We ran DFT-HSE06 on the (101) facet of Nb8Ru (space group I4/mmm, no. 139) (12.3 Å thick) (remark: doubtful: it includes the strain energy of another functional's geometry) and found that its surface energy is 2.7 J m⁻².
We ran DFT-r2SCAN on a neutral V-on-Ru antisite in V7Ru (space group Im-3m) (32-atom cell) and found that its mean radial displacement of the defect's first coordination shell (positive outward) is 0.008 Å and its greatest distance moved by any host atom is 0.043 Å.
When Mg2Hf2Zn3Cd (space group Fmmm) is calculated with BLYP (remark: doubtful: it includes the strain energy of another functional's geometry), the ΔE_mix vs. P4/mmm MgHfZn2 and P4/mmm MgHfCd2 is 23.40 meV atom⁻¹.
When the (110) facet of Sc4Ni5Zn (space group P4/mmm, no. 123) (4.4 Å thick) is calculated with DFT-r2SCAN, the electron work function is 3.5 eV.
We ran HISS on Co substituting for Al in MgAl2O4 (space group Cmcm) (1 in 20) and found that its computed widest band gap in the vicinity of the Fermi level is 4.213 eV, its computed E_gap (HOMO-LUMO) is 4.213 eV, its total magnetization of the cell is 4 μB and its maximum spin magnetic moment on a single atom is 3.171 μB.
We ran DFT-r2SCAN on MoGeSi (space group P4/mmm) and found that its lattice parameter along the a axis is 3.262 Å, its c-axis length is 8.011 Å, its crystal density is 7.663 g/cm^3, its mean NN distance is 2.622 Å and its shortest interatomic distance is 2.552 Å.
When Sc5Al3Ir4Co2Ni2 (space group Pm, no. 6) is calculated with DFT-r2SCAN, the formation enthalpy is -0.8 eV/atom.
We ran PET-MAD-S 1.6 (machine-learned potential) on Rb2K2ZnP2 (space group R3m) and found that its bulk modulus is 18 GPa.
We ran SCAN on the point defect v_Ge^0 in VWGeSi3 (space group Amm2, no. 38) (supercell size: 36 atoms) and found that its density of states within about 0.4 eV of the Fermi energy is 0.421 states/eV per atom.
We ran DFT-HSE06 on the (110) facet of LaRhP (space group I41md, no. 109) (5.8 Å thick) and found that its density of states within about 0.2 eV of the Fermi energy is 0.436 states/eV per atom.
We ran PBEsol+DMFT on a neutral Cu-on-Al antisite in CuAl2O4 (space group Fd-3m) (28-atom cell) and found that its largest local d moment surviving at long times in the paramagnet is 1.590 μB and its maximum short-time (τ = 0) d-shell moment is 1.675 μB.
We ran PET-OMat-S (machine-learned potential) on the point defect In_Si (site 1 of 6) in ordered Si1.5Ge0.5C (space group P1, no. 1) (1 in every 12 substituted) and found that its ΔE_sub is 2.1 eV.
We ran DFT-r2SCAN on the (010) facet of InAlBSb3 (space group Imm2, no. 44) (8.3 Å thick) and found that its electron work function is 4.4 eV.
When LaNi2Al5 (space group Immm, no. 71) is calculated with DFT-HSE06, the computed energy band gap is 0.0 eV.
We ran DFT-r2SCAN on Bi2MoO6 (space group P42/mnm, no. 136) and found that its lattice parameter along the a axis is 5.033 Å and its c-axis length is 10.28 Å.
We ran DFT-HSE06 on the (100) facet of Sr2Zn3As2O2 (space group I4/mmm, no. 139) (8.1 Å thick) and found that its electron affinity χ is 2.9 eV.
We ran HSE12s on a neutral N vacancy (site 2 of 4) in Zr2MoN3 (space group C2/m) (36-atom cell) and found that its density of states within about 0.4 eV of the Fermi energy is 0.243 states/eV per atom.
When the (100) facet of HfCu4Zn4 (space group I4/mmm, no. 139) (12.6 Å thick) is calculated with DFT-r2SCAN, the computed energy band gap is 0.0 eV.
We ran HISS on the (100) facet of Sc5NO5 (space group C2/m, no. 12) (14.0 Å thick) (remark: doubtful: it includes the strain energy of another functional's geometry) and found that its surface energy is 2.5 J m⁻².
When GaAlNSb (space group Cc, no. 9) is calculated with DFT-HSE06, the computed widest band gap in the vicinity of the Fermi level is 1.150 eV and the computed E_gap (HOMO-LUMO) is 1.150 eV.
When Fe9Al2Ga (space group Immm, no. 71) is calculated with PBEsol+DMFT, the largest local d moment surviving at long times in the paramagnet is 2.228 μB and the maximum short-time (τ = 0) d-shell moment is 2.548 μB.
When the (100) facet of TaNiGa (space group I4mm, no. 107) (11.4 Å thick) is calculated with DFT-HSE06, the computed energy band gap is 0.0 eV.
When the point defect Cd_Mg (6-fold site) in CaMg4Rh (space group Pmma, no. 51) (1 in every 16 substituted) is calculated with DFT-PBEsol, the density of states within about 0.4 eV of the Fermi energy is 0.528 states/eV per atom.
We ran DFT-PBEsol on the (101) surface of Sc5RhIn4 (space group P4/mmm) (12.5 Å film) (remark: doubtful) and found that its net magnetic moment μ is 0.0 μB per atom.